First-principles data

When CrFe₅Pd (R3m) is calculated with SevenNet-l3i5 (machine-learned potential), the elastic stiffness c44 is 51.25 GPa, the polycrystalline Poisson's ratio ν (Hill average) is 0.386, the longitudinal sound velocity v_l (polycrystalline) is 5.644 km s⁻¹, the S-wave velocity of the polycrystalline material is 2.431 km s⁻¹ and the Debye temperature derived from elastic moduli is 357.1 K. We ran PET-OMat-S (machine-learned potential) on Np₂Rh₂Al (P4/mbm) and found that its elastic stiffness c44 is 31.71 GPa, its polycrystalline Poisson's ratio ν (Hill average) is 0.401, its longitudinal sound velocity v_l (polycrystalline) is 3.550 km s⁻¹, its S-wave velocity of the polycrystalline material is 1.443 km s⁻¹ and its Debye temperature derived from elastic moduli is 179.7 K. When PtCd₈ (I4/mmm) is calculated with PET-OMAD-S (machine-learned potential) (remark: doubtful: the cell is unstable against strain in DFT), the elastic stiffness c44 is 11.30 GPa, the polycrystalline Poisson's ratio ν (Hill average) is 0.424, the longitudinal sound velocity v_l (polycrystalline) is 3.099 km s⁻¹, the S-wave velocity of the polycrystalline material is 1.124 km s⁻¹ and the Debye temperature derived from elastic moduli is 141.5 K. When Mg₃Cu₂Hg₂P₄ (P3̄m1) is calculated with PET-OMat-S (machine-learned potential), the elastic stiffness c44 is 9.75 GPa, the polycrystalline Poisson's ratio ν (Hill average) is 0.406, the longitudinal sound velocity v_l (polycrystalline) is 3.878 km s⁻¹, the S-wave velocity of the polycrystalline material is 1.545 km s⁻¹ and the Debye temperature derived from elastic moduli is 198.7 K.